| formula | symmetry | system | observed | method | result |
|---|---|---|---|---|---|
| GaGe2Si4As | Pmm2 | - | - | r²SCAN | ρ 3.90 g/cc; decomposition energy ΔEd (compound minus competing phases) 59 meV atom⁻¹; cohesive energy 4.07 eV per atom |
| SbAs2Se6 | C2/c | - | - | r2SCAN+rVV10 | ρ 5.43 g/cc; decomposition energy ΔEd (compound minus competing phases) 111 meV atom⁻¹; cohesive energy 2.84 eV per atom; density of states at the Fermi level 0.28 per eV per atom |
| intermetallic Mg4RhAu6Ga6 | Im-3m | - | - | PBEsol | ρ 10.41 g/cc; decomposition energy ΔEd (compound minus competing phases) 25 meV atom⁻¹; density of states at the Fermi level 0.19 per eV per atom |
| vanadium oxide V4O9 | Pnma | - | density = 3.77 g/cm³ (orthorhombic, X-ray density) | r²SCAN | ρ 3.85 g/cc; decomposition energy ΔEd (compound minus competing phases) 7 meV atom⁻¹; cohesive energy 5.96 eV per atom; density of states at the Fermi level 0.11 per eV per atom |
| magnesium tungsten oxide Mg2WO5 | Cmcm | - | Mg2WO5 (monoclinic): density = 5.6 g/cm³ | r²SCAN | ρ 5.42 g/cc; cohesive energy 5.86 eV per atom |
| iron nickel arsenide FeNiAs6 | C2/m | - | - | r²SCAN | ρ 6.69 g/cc; decomposition energy ΔEd (compound minus competing phases) -40 meV atom⁻¹; cohesive energy 3.52 eV per atom; density of states at the Fermi level 0.01 per eV per atom |
| palladium dioxide (PdO2) | Fd-3m | - | PdO2 (rutile, P42/mnm): density = 7.44 g/cm³ (powder, pycnometric) | r²SCAN | ρ 5.87 g/cc; decomposition energy ΔEd (compound minus competing phases) 28 meV atom⁻¹; cohesive energy 3.68 eV per atom |
| tungsten molybdenum nitride WMo3N6 | P6_3/mcm | - | - | r²SCAN | ρ 8.62 g/cc; decomposition energy ΔEd (compound minus competing phases) -38 meV atom⁻¹; cohesive energy 5.93 eV per atom; density of states at the Fermi level 0.02 per eV per atom |
| Po2Te | P-3m1 | - | - | rev-vdW-DF2 | ρ 8.51 g/cc; decomposition energy ΔEd (compound minus competing phases) 3 meV atom⁻¹; density of states at the Fermi level 0.49 per eV per atom |
| Ra2BaCoO4(O2) | P-1 | - | - | r2SCAN+U | ρ 6.76 g/cc |
| nickel beryllium zinc silicide Ni7Be4Zn2Si | P4/mmm | - | - | r²SCAN | ρ 7.31 g/cc; decomposition energy ΔEd (compound minus competing phases) 17 meV atom⁻¹; cohesive energy 4.35 eV per atom; density of states at the Fermi level 0.32 per eV per atom |
| titanium tin oxide Ti3Sn7O20 | Cmmm | - | - | r²SCAN | ρ 6.18 g/cc; decomposition energy ΔEd (compound minus competing phases) 30 meV atom⁻¹; cohesive energy 5.40 eV per atom |
| Y2AsBr2 | P6_3/mmc | - | - | vdW-DF3-opt2 | ρ 4.91 g/cc; decomposition energy ΔEd (compound minus competing phases) 105 meV atom⁻¹; density of states at the Fermi level 0.59 per eV per atom |
| lithium nickel oxide LiNi12O13 | R-3m | - | - | r²SCAN | ρ 6.57 g/cc; decomposition energy ΔEd (compound minus competing phases) 17 meV atom⁻¹; cohesive energy 4.84 eV per atom; density of states at the Fermi level 0.18 per eV per atom |
| Ni2Be | I4/mmm | - | - | r²SCAN | ρ 7.57 g/cc; decomposition energy ΔEd (compound minus competing phases) 30 meV atom⁻¹; cohesive energy 4.65 eV per atom; density of states at the Fermi level 0.52 per eV per atom |
| titanium molybdenum nitride Ti7MoN8 | R3m | no spin | - | r²SCAN | ρ 5.90 g/cc; cohesive energy 6.53 eV per atom; density of states at the Fermi level 0.353 per eV per atom |
| orthorhombic perovskite CaVO3 | - | - | density = 4.291 g/cm³ (perovskite type, X-ray cell volume) | r2SCAN+U | ρ 4.29 g/cc; decomposition energy ΔEd (compound minus competing phases) -3 meV atom⁻¹ |
| ruthenium disulphide (RuS2) | Pnnm | - | RuS2 (Pa-3): cohesive energy = 4.87 eV per atom (heats of formation); RuS2 (laurite, Pa-3): density = 6.26 g/cm³ (298 K, X-ray cell volume) | r²SCAN | ρ 5.95 g/cc; decomposition energy ΔEd (compound minus competing phases) 31 meV atom⁻¹; cohesive energy 4.74 eV per atom |
| ScTaN2 | P63/mmc | - | - | r²SCAN | ρ 9.84 g/cc; cohesive energy 7.23 eV per atom; density of states at the Fermi level 0.007 per eV per atom |
| Mn5Ge3O12 | I4_1/a | - | - | r2SCAN+U | ρ 5.13 g/cc; decomposition energy ΔEd (compound minus competing phases) 28 meV atom⁻¹ |
| Cs2BeGeTe4 | C2/c | - | - | r2SCAN+rVV10 | ρ 4.80 g/cc; decomposition energy ΔEd (compound minus competing phases) 7 meV atom⁻¹; cohesive energy 3.15 eV per atom |
| zincblende gallium(III) nitride | - | - | density = 6.095 g/cm³ (zincblende); GaN (wurtzite, P63mc): cohesive energy = 4.48 eV per atom | r²SCAN | ρ 6.09 g/cc; decomposition energy ΔEd (compound minus competing phases) 7 meV atom⁻¹; cohesive energy 4.43 eV per atom |
| GeICl | Pnma | - | - | rev-vdW-DF2 | ρ 4.32 g/cc; decomposition energy ΔEd (compound minus competing phases) 15 meV atom⁻¹ |
| K2NaMoO3F3 | R3 | - | - | r2SCAN+rVV10 | ρ 3.49 g/cc; decomposition energy ΔEd (compound minus competing phases) -39 meV atom⁻¹; cohesive energy 4.75 eV per atom |
| zinc nickel oxide ZnNi4O5 | C2/m | - | - | r2SCAN+U | ρ 6.81 g/cc; decomposition energy ΔEd (compound minus competing phases) 25 meV atom⁻¹ |
| zirconium nitride Zr6N5 | R-3m | - | - | r²SCAN | ρ 7.06 g/cc; decomposition energy ΔEd (compound minus competing phases) 13 meV atom⁻¹; cohesive energy 7.06 eV per atom; density of states at the Fermi level 0.47 per eV per atom |
| Li4C4Sb | P2_1/m | - | - | PBEsol | ρ 2.84 g/cc; decomposition energy ΔEd (compound minus competing phases) 54 meV atom⁻¹; density of states at the Fermi level 0.19 per eV per atom |
| FeV3O8 | Amm2 | - | - | r2SCAN+U | ρ 4.58 g/cc; decomposition energy ΔEd (compound minus competing phases) 24 meV atom⁻¹ |
| thallium barium copper selenide TlBaCu4Se4 | Cmmm | - | - | r²SCAN | ρ 7.08 g/cc; decomposition energy ΔEd (compound minus competing phases) -5 meV atom⁻¹; cohesive energy 3.67 eV per atom; density of states at the Fermi level 0.63 per eV per atom |
| AgGeTe3 | R3m | - | - | r2SCAN+D4 | ρ 7.19 g/cc; density of states at the Fermi level 0.527 per eV per atom |
| zinc platinum oxide ZnPt2O3 | I-4m2 | - | - | r²SCAN | ρ 11.07 g/cc; decomposition energy ΔEd (compound minus competing phases) 106 meV atom⁻¹; cohesive energy 4.32 eV per atom |
| Cs5AgNi2Al2O10 | Fmm2 | - | - | r2SCAN+U | ρ 4.10 g/cc |